monoclinic AgMgGaSe₃ (Cm, monoclinic), point defect V_Ag; DFT-HSE06 (remark: further charges may be stable); (-1/0) acceptor level above the valence band: 0.15 eV; (-1/0) acceptor level below the conduction band: 1.15 eV
anatase TiO₂ (I4₁/amd, tetragonal), (V_Ti–V_O) defect complex; DFT-HSE06 (remark: the host may rearrange around v_O–v_Ti(+2); a lower state of v_O–v_Ti(+2) may be missing; the host may rearrange around v_O–v_Ti(+1)); (+1/+2) double donor level above the valence band: 1.09 eV; (+1/+2) double donor level below the conduction band: 2.56 eV
K2AgSb3O9 (Pn-3), Ba on K's site; DFT-HSE06; (0/+1) donor level above the valence band: 2.86 eV; (0/+1) donor level below the conduction band: 0.05 eV
orthorhombic BaP₁₀ (Cmc2₁, orthorhombic), point defect V_P, site 4a at 0 0.45 0.94; DD-RSH-CAM (remark: further charges may be stable); (-1/+1) transition level above the valence band: 1.31 eV; (-1/+1) transition level below the conduction band: 0.73 eV
HgCd3S4 (P-43m), Cd vacancy; DFT-HSE06 (remark: further charges may be stable); (+2/+4) transition level above the valence band: 0.36 eV; (+2/+4) transition level below the conduction band: 1.30 eV; (0/+2) transition level above the valence band: 0.67 eV; (0/+2) transition level below the conduction band: 0.99 eV; (-2/0) transition level above the valence band: 1.04 eV; (-2/0) transition level below the conduction band: 0.62 eV
orthorhombic LaInS₃ (Pnma, orthorhombic), point defect F_S, site 4c at 0.35 0.25 0.51; DFT-HSE06; (0/+1) donor level above the valence band: 1.78 eV; (0/+1) donor level below the conduction band: 0.01 eV
tetragonal La₂O₂Te (I4/mmm, tetragonal), point defect V_O; DD-RSH-CAM (remark: further charges may be stable); (+1/+2) double donor level above the valence band: 1.07 eV; (+1/+2) double donor level below the conduction band: 1.99 eV; (0/+1) donor level above the valence band: 2.18 eV; (0/+1) donor level below the conduction band: 0.88 eV
4H-SiC (P6₃mc, hexagonal), (Ti_Si–N_C) defect complex; DFT-HSE06; (0/+1) donor level above the valence band: 2.20 eV; (0/+1) donor level below the conduction band: 0.94 eV
orthorhombic Zn₃BeO₄ (Pmn2₁, orthorhombic), point defect Gd_Zn, site 2a at 0 0.15 0; DFT-HSE06 (remark: 4f levels left out); (0/+1) donor level above the valence band: 3.43 eV; (0/+1) donor level below the conduction band: 0.06 eV
monoclinic LaBi₃Se₆ (P2₁/m, monoclinic), point defect Hᵢ; r2SCAN+rVV10 with HSE06 band edges; (-1/+1) transition level above the valence band: 1.02 eV; (-1/+1) transition level below the conduction band: 0.55 eV
zinc-blende BeS (F4̄3m, cubic), point defect F_S; DD-RSH-CAM (remark: further charges may be stable); (0/+1) donor level above the valence band: 3.96 eV; (0/+1) donor level below the conduction band: 0.74 eV; (-1/0) acceptor level above the valence band: 4.29 eV; (-1/0) acceptor level below the conduction band: 0.41 eV
tetragonal CuHg₂AlS₄ (I4̄, tetragonal), point defect Si_Al; DFT-HSE06; (0/+1) donor level above the valence band: 1.33 eV; (0/+1) donor level below the conduction band: 0.00 eV
monoclinic HfZrO₄ (Pc, monoclinic), (Hᵢ–V_O) defect complex, an ordered alloy; DFT-HSE06 (remark: the atom fills the vacancy); (+1/+3) transition level above the valence band: 2.46 eV; (+1/+3) transition level below the conduction band: 3.13 eV; (-1/+1) transition level above the valence band: 4.90 eV; (-1/+1) transition level below the conduction band: 0.68 eV
triclinic Ag₁₀Si₄O₁₃ (P1̄, triclinic), point defect Cl_O, site 2i at 0.18 0.12 0.22; DFT-HSE06; (0/+1) donor level above the valence band: 1.58 eV; (0/+1) donor level below the conduction band: 0.05 eV
monoclinic InAl₂As₃ (Cc, monoclinic), point defect O_As, site 4a at 0.14 0.09 0.39; r2SCAN+rVV10 with HSE06 band edges; (-1/+1) transition level above the valence band: 0.85 eV; (-1/+1) transition level below the conduction band: 1.18 eV
tetragonal InO (I4/mmm, tetragonal), point defect C_O; DD-RSH-CAM; (+3/+4) transition level above the valence band: 0.48 eV; (+3/+4) transition level below the conduction band: 1.86 eV; (+2/+3) triple donor level above the valence band: 0.53 eV; (+2/+3) triple donor level below the conduction band: 1.81 eV; (-1/+2) transition level above the valence band: 1.66 eV; (-1/+2) transition level below the conduction band: 0.68 eV